Calculations on the (100) surface of ruarsite (RuAsS) (space group P21/c) with r²SCAN yield a γ_surf of 1.27 J/m2.

Calculations on orthorhombic ordered MgSe0.8S0.2(103) surface (space group Immm) with r²SCAN yield a γ_surf of 0.51 J/m2.